Mo on Al's site in wurtzite AlN [P63mc] (charge +3) was studied in r2SCAN, where its Mo displacement from the ideal lattice site equals 0.06 Å.